r2SCAN+rVV10 with HSE06 band edges predicts that the InSb(110) (F-43m)/PbBr2(101) (Pnma) heterojunction, coincidence cell 2 has a valence-band offset (InSb minus PbBr2) of 2.83 eV and a conduction-band offset (InSb minus PbBr2) of -0.599 eV. In the lab, the interface of AlSb with InAs shows a conduction band offset of 1.35 eV (AlSb's edge is the higher, 300 K) and a valence band offset of 0.13 eV (in size). HSE06 + SOC predicts that the interface of InAs with AlSb, coherently strained to (001)-oriented In0.875Al0.125As has a conduction-band offset (AlSb minus InAs) of 1.28 eV, a valence-band offset (InAs minus AlSb) of -0.252 eV, a calculated band gap of InAs of 0.308 eV and a calculated band gap of AlSb of 1.33 eV.